When monoclinic GaNbTi3 (P21/m) is calculated with r2SCAN, the total magnetic moment per atom is 0.34 μB/atom.

We ran r2SCAN on rhombohedral ZnFe8Nb3 (R3m) and found that its total magnetic moment per atom is 1.30 μB/atom.